Simulation summary

Sc₃TaO₇ (C222₁, orthorhombic); DFT (r2SCAN) (remark: doubtful: it includes the strain energy of another functional's geometry); E_form -3.59 eV atom⁻¹
Pb₄SnSe₅ (I4/mmm, tetragonal); DFT (r2SCAN) (remark: doubtful: it includes the strain energy of another functional's geometry); E_form -0.62 eV atom⁻¹
SnF₂ (tin(II) fluoride) (Fm3̄m, cubic), (111) facet, 13.4 Å film; DFT-PBEsol (remark: doubtful); average nearest-neighbor distance 2.294 Å; separation of the film's two opposite outermost atomic planes 10.74 Å; minimum nearest-neighbour distance 2.225 Å
Ti₂NbN₃ (Pmmm, orthorhombic); PET-OMat-S (machine-learned potential); bulk modulus B 274 GPa
ordered Mg₀.₅Zn₀.₅O(112̄0) surface (R3̄m, rhombohedral), 9.1 Å film; DFT-PBE; electron affinity χ 3.81 eV
CsCl-type LiHg, neutral Hg vacancy (V_Hg), 32-atom cell; DFT (r2SCAN); mean density of states in a window of roughly ±0.4 eV centred on E_F 0.301 states/eV per atom
RbMo₃Te₃ (P6₃/m, hexagonal); DFT-PBE; calculated band gap 0.00 eV
1T-TaS2 (P-3m1), sheet, 2 layers; PBE+D3(BJ); energy of cleavage 0.61 J m⁻²
TiCu(100) surface (Pnma, orthorhombic), 5.2 Å film; DFT (r2SCAN); workfunction 3.45 eV
ZrTiSi2 (Pmc21), (010) surface, 5.1 Å film; DFT-PBEsol; mean density of states in a window of roughly ±0.2 eV centred on E_F 1.181 states/eV per atom
Ca₁₀ZnCdO₁₂ (C2/m, monoclinic); DFT (r2SCAN); electron band mass 0.45 m_e
Li₂Ga₂SeS₃ (Cm, monoclinic); DFT-PBEsol; average volume per atom 20.6 Å³/atom
BeBr2 (P3121); PBEsol0; calculated largest spacing between adjacent energy levels near the Fermi level 6.908 eV; calculated gap between the highest occupied and lowest unoccupied levels 6.908 eV
In₄Te₂SeS (Cm, monoclinic), atomically thin sheet, 1 layer; r²SCAN+D3(BJ) (remark: doubtful); electron affinity χ 4.04 eV
Ni₂GaBi(100) surface (Pmn2₁, orthorhombic), 6.1 Å film; DFT-PBE; workfunction 4.41 eV
BaPtSi3 (I4mm), K substituting for Ba, 1 in 5; DFT-PBEsol; mean density of states in a window of roughly ±0.4 eV centred on E_F 0.322 states/eV per atom